[DFT-r2SCAN] MnFe5RhPt (P4mm): formation enthalpy = -0.2 eV per atom
[r²SCAN+rVV10] F-43m ZnS(110) on Pnma GdScO3(100): work of separation = 1.28 J m-2, smallest cross-interface atomic separation = 1.97 Å, interface dipole = 1.32 eV
[a dielectric-dependent hybrid with spin–orbit coupling] β-Ga2O3/β-AlGaO3 on β-Al0.5Ga1.5O3(−201): conduction-band offset (β-AlGaO₃ minus β-Ga₂O₃) = 0.866 eV, theoretical band gap of β-Ga₂O₃ = 5.16 eV, theoretical band gap of β-AlGaO₃ = 6.23 eV
[DFT-r2SCAN] Be₄Zr₁₃B₂₂ (P6̄): formation enthalpy = -0.9 eV per atom
[HSE06 with spin–orbit coupling] GaAs₁₋ₓSbₓ (x = 0.9375)–InₓAl₁₋ₓAs (x = 0.5) heterointerface, (001) orientation, at the in-plane lattice constant of InP: conduction-band offset (In₀.₅Al₀.₅As minus GaAs₀.₀₆₂₅Sb₀.₉₃₇₅) = -0.352 eV, valence-band offset (GaAs₀.₀₆₂₅Sb₀.₉₃₇₅ minus In₀.₅Al₀.₅As) = 1.09 eV, theoretical band gap of GaAs₀.₀₆₂₅Sb₀.₉₃₇₅ = 0.688 eV, theoretical band gap of In₀.₅Al₀.₅As = 1.43 eV
[r²SCAN+rVV10 with HSE06 band edges] I4/mmm TaNi2(001) on Fm-3m MgO(100) (remark: this method failed a lab check: a barrier's change between two metals on one substrate): Schottky barrier height for electrons = 3.20 eV, Schottky barrier height for holes = 3.49 eV
[r²SCAN+rVV10 with HSE06 band edges] barium oxide (100) [Fm3̄m]/Cs₂PtC₂ (112̄0) [P3̄m1] stack: valence-band offset (BaO minus Cs₂PtC₂) = -1.22 eV, conduction-band offset (BaO minus Cs₂PtC₂) = 0.493 eV
[HSE06 with spin–orbit coupling] InAs/AlAs0.5625Sb0.4375 on InAs(001): conduction-band offset (AlAs₀.₅₆₂₅Sb₀.₄₃₇₅ minus InAs) = 1.01 eV, valence-band offset (InAs minus AlAs₀.₅₆₂₅Sb₀.₄₃₇₅) = -0.0152 eV, theoretical band gap of InAs = 0.300 eV, theoretical band gap of AlAs₀.₅₆₂₅Sb₀.₄₃₇₅ = 1.29 eV
[r²SCAN+rVV10] iron (100) [Im3̄m]/sodium chloride (100) [Fm3̄m] (remark: this method failed a lab check: work of separation): work of separation = 0.358 J m-2
[r²SCAN+rVV10] aluminum (111) [Fm3̄m]/magnesium telluride (112̄0) [P6₃mc] (remark: this method failed a lab check: work of separation): work of separation = 0.419 J m-2
[r²SCAN+rVV10 with HSE06 band edges] tungsten disulfide/hafnium disulfide vdW heterojunction (remark: this method failed a lab check: barrier for holes): valence-band offset (HfS₂ minus WS₂) = -1.02 eV
[DFT-HSE06] Cd₃Sr₅Sb₃F₇ (P3) (remark: or more): HSE06 hole effective mass along the heaviest direction = 50 m_e
[r²SCAN+rVV10] PrCd (111) [Pm3̄m]/zirconia (110) [P2₁/c] (remark: this method failed a lab check: work of separation): work of separation = 1.57 J m-2
[r²SCAN+rVV10] Fm-3m LiF(100) on R-3m NaLuS2(0001), fit 2: work of separation = 0.318 J m-2, smallest cross-interface atomic separation = 2.27 Å, interface dipole = 0.360 eV
[r²SCAN+rVV10] ruthenium dioxide (110) [P4₂/mnm]/indium arsenide (110) [F4̄3m], fit 2 (remark: this method failed a lab check: work of separation): work of separation = 1.15 J m-2
[r²SCAN with HSE06 band edges] La3Pt on amorphous HfO2 (remark: a learned potential made the glass; doubtful): Schottky barrier height for holes = 4.57 eV
[DFT-PBEsol] LiHf2Rh (Fm-3m): average volume per atom = 17 Å³/atom
[r²SCAN+rVV10 with HSE06 band edges] SiGe (110) [F4̄3m]/bismuth metasilicate (110) [Cmc2₁] stack: valence-band offset (SiGe minus Bi₂SiO₅) = 2.57 eV, conduction-band offset (SiGe minus Bi₂SiO₅) = -0.155 eV
[r²SCAN+rVV10] (211) rocksalt mercury monoxide surface (Fm3̄m) (remark: perhaps lowered by a distortion): specific surface energy = 0.5 J m-2
[r²SCAN+rVV10 with HSE06 band edges] silica (101̄0) [P3₂21]/indium tantalate (010) [P2/c] stack: valence-band offset (SiO₂ minus InTaO₄) = -0.0625 eV, conduction-band offset (SiO₂ minus InTaO₄) = 2.44 eV
[r²SCAN+rVV10] Pm-3n Mo3Si(100) on P63/mcm Ti5Si3(10-10): work of separation = 4.42 J m-2, smallest cross-interface atomic separation = 2.36 Å, contact potential difference Φ(Mo₃Si) − Φ(Ti₅Si₃) = 0.487 eV
[r²SCAN+rVV10 with HSE06 band edges] sodium fluoride (100) [Fm3̄m]/lead sulfide (100) [Fm3̄m] stack: valence-band offset (NaF minus PbS) = -4.37 eV, conduction-band offset (NaF minus PbS) = 4.02 eV
[r²SCAN+rVV10] film of rhodium (001) on rock salt-structured magnesium oxide (001): interfacial separation = 2.46 Å
[r²SCAN+rVV10] indium (001)/1L-Sb₂Te₃ junction: unrelaxed work of separation W_sep = 0.432 J m-2, interfacial spacing = 3.05 Å, work function Φ of the contact = 4.09 eV, vacuum level (VL) shift due to the added sheet = 0.162 eV